First-principles data

Within G₀W₀@r2SCAN + r2SCAN relaxation energies, interstitial Ru in CuAu-ordered GaAlAs2 in P-4m2 (an ordered alloy) (remark: a lower state may be missing; less sure for a partly filled d or f shell; not converged with the cell's size; not checked against measurements) is found to have a trap level E$_{t}$ − E$_{v}$ (2+/1+) of 0.57 eV.
Within r2SCAN+rVV10, RuO4 adsorbed on a full inhibitor layer of butylamine (bound by BuNH2 → C4H10N* + ½ H2; 5.6 per nm²) on bare TiN(100) (1.78 nm² cell) is found to have a d$_{min}$(O_molecule–H_inhibitor) of 1.97 Å, a nearest-neighbour distance from the molecule's O to surface Ti of 1.82 Å, a vertical position of the precursor's Ru atom relative to the topmost non-hydrogen atom of the unperturbed layer, positive above of -2.8 Å and a Q$_{Bader}$(adsorbate) of -1.41 e.
Within transition-state theory on optB88-vdW//r2SCAN+rVV10, the reaction Hf(NMe2)4 → Hf(NMe2)3* + NMe2* (Hf(NMe2)4 = tetrakis(dimethylamido)hafnium) at a full inhibitor layer of pyridine (bound by pyridine → C5H4N* + ½ H2; 4.7 per nm²), less one molecule per cell, on bare Cu(111) slab (A = 1.48 nm², P = 10 Pa) (remark: not checked against measurements; from a constrained structure, not a true saddle; the inhibitors move aside, over an unknown barrier; with estimated vibrations) is found to have a log10 k$_{fwd}$ (k$_{fwd}$ in s⁻¹, adsorbed reactant) at 250 °C of -18.5.
The reaction O-[C3H9Si]* + MoO2Br2 → O-MoO2Br* + [C3H9Si]Br at a full inhibitor layer of (dimethylamino)trimethylsilane (bound by SiMe3(NMe2) + H* → SiC3H9* + C2H7N; 2.8 per nm²), less one molecule per cell, on amorphous SiO$_{2}$ film surface with an areal OH density of 4.1/nm² (1.45 nm² supercell) was studied in rev-vdW-DF2//r2SCAN+rVV10 (remark: not checked against measurements; one patch of a glass that a learned potential made; the slab has a lower form), where its transition-state energy relative to the separated reactants equals 1.28 eV, its activation energy from the adsorbed state equals 1.76 eV, its reaction energy from the separated reactants to the adsorbed products equals -0.02 eV and its overall energy change of reaction from isolated reactants to isolated products equals 0.47 eV.
Within ωB97M-V without VV10//ωB97X-D3(BJ), gaseous AsI3 (name: arsenic triiodide) is found to have a magnitude of the dipole moment of 0.73 D.
Within r2SCAN+rVV10, initially bare InP(110), after adsorbing 12.2 H per nm² (1.47 nm² cell) (remark: a rebuilt layer, which a real surface needn't reach; from a provisional projection) is found to have an initial-state average ICOHP of the back bonds to In left unbroken, for surface P that gains 1 added H neighbors of -4.73 eV and a mean ICOHP of the intact P–In back bonds after modification, for surface P bonded to 1 added H of -4.34 eV.
a free-standing Hf$_{0.5}$Zr$_{0.5}$O$_{2}$ slab (parent phase: polar orthorhombic Pca21, orientation: (001), cation layers: 2) (polar axis c, Hf and Zr in alternate planes, 1×2 cell, with 1 × (O²⁻ added on the positive face and O²⁻ taken off on the negative face) per 53 Å² cell, faces named by its polarization as cut) was studied in HSE06 on r2SCAN+rVV10 geometries (remark: not checked against measurements; the film left that phase as it relaxed, and what it became depends on the search; rough, as the bare film leaves this phase), where its (E − E$_{bare}$)/N for N charge pairs placed on the film's surfaces equals -0.853 eV.
the first intermediate in the aqueous cleavage of the Zr-O bond of Zr(OH)3-OZr(OH)3 (a cluster model of ZrO2) by H2SO4 (3 further explicit waters, etchant at 1 mol/L, its parts already together, a path on which the metal first binds the new group; at this point: with the bond whole and a new group other than water on the metal) was studied in ωB97M-V/SMD//B3LYP-D4, where its Wiberg bond order (WBO) of the zirconium–oxygen bond to the leaving group equals 0.49, its IAO charge on the central Zr atom equals 1.76 e and its intrinsic atomic orbital (IAO) charge of the departing oxygen equals -0.82 e.
The band of the Ge-H stretch of GeH bonded to Si (one mode per cell) at the reacting site after the step GeH3* → GeH* + H2(g) (at two bonded surface atoms (Si-GeH3 and Si-H)) on Si(110) with adsorbed H covering the rest of the surface (cell area 1.3 nm²) was studied in PBEsol (remark: not checked against measurements; the product may have lower forms), where its IR intensity per cell from the dynamic dipole normal to the surface equals 2.1 km/mol.
a pseudomorphic Zr film on the bare Ti-terminated TiN(111) surface was studied in PBEsol (remark: the same calculation in r2SCAN+rVV10 missed its lab check on wetting; the slab's magnetism may be an artefact; a layer relaxed to another structure in this method), where its formation energy per atom of monolayer 1 relative to the unstrained bulk metal (negative = wetting) equals -0.19 eV, its formation energy per atom of monolayer 2 relative to the unstrained bulk metal equals 0.10 eV, its areal energy cost of depositing the first monolayer from the bulk metal (negative if favorable) equals -0.40 J m-2 and its binding energy per atom of the first monolayer relative to free atoms (positive = bound) equals 6.98 eV.
An H on metal at an O vacancy holding two H (charge 0) in amorphous InGaZnO$_{4}$ was studied in LAK on r2SCAN geometries (remark: such values missed their lab check, which had only other elements; a learned potential made the glass; some sites aren't minima in HSE06; some sites include a lasting rearrangement of the glass), where its size of the quadrupole coupling C_Q of ²H (mean over the 6 sites where it's bonded to 1 In and 1 Zn) equals 0.060 MHz and its size of the quadrupole coupling C_Q of ²H (mean over the 5 sites where it's bonded to 2 Zn) equals 0.062 MHz.
CH$_{3}$CC on the (0001) surface of ruthenium was studied in optB88-vdW//rev-vdW-DF2 (remark: the same calculation in rev-vdW-DF2 missed its lab check), where its formation energy (reference species: CH$_{4}$(g), H$_{2}$(g)) equals 2.34 eV.
Within HSE06, the point defect Ni$_{Hf}$ in monoclinic hafnium dioxide (charge 0, spin 1, about C1 symmetry, nucleus: Hf with 7 O at 2.03 to 2.21 Å, 4.11 Å from the atom with the most spin) (remark: hardly checked against measurements for such a metal; the ground state is unsure; the isotropic part lacks core polarization) is found to have a smallest-magnitude principal value of the ¹⁷⁷Hf hyperfine tensor of -7.62 MHz, a ¹⁷⁷Hf HFC principal value A$_{ii}$ (second largest in magnitude) of -7.96 MHz and a principal component of A(¹⁷⁷Hf) with the largest absolute value of -8.55 MHz.
Within rev-vdW-DF2, the reaction Rh(C2H4)(Cp)* → Rh(Cp)* + C2H4* on Rh(111) (remark: this method missed its lab check) is found to have a barrier height from the adsorbed reactant to the transition state of 0.44 eV.
Within harmonic free energies on rev-vdW-DF2, an adlayer of NH3 on Si-terminated HfSi(210) (axes b < c < a) (1.07 nm² cell) (remark: not checked against measurements; rough, and ignores reactions) is found to have a coverage in equilibrium with 10 Pa of NH$_{3}$ at 200 °C of 1.9 per nm², a coverage in equilibrium with 10 Pa of NH$_{3}$ at 300 °C of 0.0 per nm² and a coverage in equilibrium with 10 Pa of NH$_{3}$ at 400 °C of 0.0 per nm².
Within PBEsol on r2SCAN+rVV10 geometries, a free-standing (001) slab of monoclinic (P21/c) ZrO$_{2}$ with 6 cation layers (in-plane lattice: relaxed, reference area: as cut, surfaces: bare) (remark: not checked against measurements; the film left that phase as it relaxed, and what it became depends on the search) is found to have a slab energy in excess of the bulk crystal divided by the total area of both surfaces of 1.044 J m-2, an excess energy over the monoclinic bulk crystal (space group P21/c) of 291.6 meV per cation and an abs(E$_{vac}$(top face) − E$_{vac}$(bottom face)) of 0.00 eV.